When rhombohedral Sn$_5$SiN$_8$ in R$\bar{3}$m (at the lattice parameters of Sn$_5$GeN$_8$) is calculated with HSE06, the calculated band gap is 1.38 eV.
When hexagonal Cu$_3$BiO$_4$ in P6$_3$/mmc is calculated with HSE06+D3(BJ), the calculated band gap is 0.00 eV.
We ran LDA on KLaZrSnO6 in I-4 (-2% biaxial strain in the (110) plane) and found that its calculated band gap is 3.82 eV.
We ran HSE06 on orthorhombic NbTa$_5$Mo$_6$ in Immm (sheared by +1.8% between the [001] and [010] axes) and found that its calculated band gap is 0.00 eV.